Computed values

We ran hybrid DFT (HSE06) on wurtzite ZnO with indium substituted on 8.33% of cation sites and a compensating cation-vacancy concentration of 4.17% of cation sites (stress-free, one quasi-random Zn42In4O48 cell, single domain) (remark: not checked against measurements) and found that its stiffness coefficient C11 is 186 GPa, its stiffness coefficient C12 is 106 GPa, its stiffness coefficient C13 is 87 GPa, its stiffness coefficient C33 is 145 GPa and its stiffness coefficient C44 is 40 GPa.

We ran LAK ΔSCF on r²SCAN geometries on a Ga atom (with a share of the trapped electrons; neighbours O at 1.84, 1.97 and 1.98 Å; nearest metal Zn at 2.65 Å; 1.62 Å from the defect) at an O vacancy (charge 0; the missing O was bonded to 1 Ga and 3 Zn; nearest metals Zn at 1.6 Å, Ga at 1.6 Å, Zn at 1.8 Å, Ga at 3.0 Å and Zn at 3.0 Å) in amorphous Ga-Zn oxide (Ga:Zn = 1:1) (remark: not checked against measurements; a learned potential made the glass) and found that its Ga 2p core-level binding energy shift relative to the Ga average in the defect-free film is -0.18 eV.

We ran RPBE//r²SCAN+rVV10 on the ligand transfer F* + Ti(NMe2)4 → NMe2* + TiF(NMe2)3, which hands NMe2 to a top Li atom (originally bonded to 5 F) on LiF(100) (1.18 nm² cell) (remark: r2SCAN+rVV10 missed its lab check on barriers; a higher saddle may lie on the way; a lower path may exist; crowded by its periodic images; the saddle may be that of another motion) and found that its activation energy Ea, referenced to the adsorbed state is 2.49 eV, its ΔETS (relative to the separated reactants) is 3.29 eV and its reverse barrier height referenced to an intermediate is 0.08 eV.

When an O vacancy defect (v_O) in wurtzite BeO (space group P63mc) (net spin 0 μB at charge -2 and 1 μB at charge -3) is calculated with DD-r²SCAN (remark: one charge is never the lowest (negative U)), the charge-state transition level (2-/3-) referenced to the VBM is 10.07 eV and the charge-state transition level (2-/3-) under the CBM is 1.64 eV.

When the (001) surface of BaTiO3 (space group P4mm) (tetragonal perovskite structure, 16.5 Å slab, with a stepped cut in a cell of 7.94 × 7.94 Å, on one of the slab's two faces, for the Ba atom 0.09 Å below the outermost atom) is calculated with DFT (r2SCAN) (remark: in r2SCAN the structure is unstable, or nearly so, even before it's strained; may depend on the slab's thickness), the net Bader charge is 1.54 e and the shortest Ba-O interatomic distance is 2.697 Å.

When Ta,N-codoped t-Hf0.5Zr0.5O2 (P42/nmc) with 12.5% Ta on the cation sublattice and 6.25% N on the anion sublattice (stress-free, one quasi-random Hf14Zr14Ta4O60N4 cell) is calculated with r²SCAN+rVV10, the unit-cell volume per cation site is 33.32 Å³.

We ran DFT (r2SCAN) on N substituting for O (N_O) in rutile SnO2 (charge -1, C2v symmetry, local vibrational mode: the only one, mainly a stretch of Sn-N) (remark: its lab check passed, but had no case like this) and found that its wave number within the harmonic approximation is 882 cm-1, its harmonic frequency ω with nitrogen-15 substituted for the defect's nitrogen-14 atom is 857 cm-1 and its harmonic frequency with ¹⁸O substituted for ¹⁶O at a nearby O site is 879 cm-1.

We ran r²SCAN+rVV10 on the reaction Si-O + NH3 → Si-NH2 + H-O of one molecule with one Si-O bond in densified non-crystalline SiO2 (at one 1.61 Å bond picked as typical, with the attacked Si bonded to 4 O, and the leaving O to 2 Si at an angle of 148° to the bond) (remark: not checked against measurements; the glass is a bond-switching model) and found that its energy of the pre-reaction complex relative to the gas-phase molecule and the bare glass is -0.19 eV.

We ran RPBE on rescaled rev-vdW-DF2 geometries on Si-terminated NbSi2(10-12) with one Nb atom 4.1 Å below the surface replaced by Pd (remark: the same calculation in rev-vdW-DF2 missed its lab check on pure metals) and found that its substitutional formation energy E_form (Pd supplied by solid palladium, Nb removed to solid niobium) is 1.72 eV.

We ran DD-r²SCAN on the H–vacancy complex (H_i–v_As) in cubic GaAs (net spin 1 μB at charge -1 and 0 μB at charge -2) (remark: one charge is never the lowest (negative U); the same atoms are lower as another defect; such values missed their lab check) and found that its energy released on relaxing charge state -2 from the equilibrium geometry of charge state -1 to its own is 0.76 eV.

When the second intermediate in the aqueous cleavage of the Si-H bond of SiF3-H by HF2⁻ with NH4⁺ (3 further explicit waters, etchant at 1 mol/L, its parts already together, associative path; at this point: adduct) is calculated with B3LYP-D4/C-PCM, the Si–H distance to the leaving group is 1.487 Å, the Si–O bond distance (new bond) is 2.003 Å and the angle between the newly formed bond and the leaving-group bond is 85 deg.

We ran hybrid DFT (HSE06) on an Al atom (bonded to 3 O at 1.72 to 1.97 Å and 1 Al at 2.57 Å; 2.6 Å from the defect's centre; 0.7 Å into the amorphous Al2O3 from the interface) at an O vacancy with added H (charge -1; 1.4 Å into the amorphous Al2O3 from the interface) in a stack of amorphous Al2O3 on amorphous SiO2 (remark: one small model of the interface; includes a wider rearrangement of the stack) and found that its ground-state intrinsic atomic orbital charge q_IAO of Al is 0.88 e.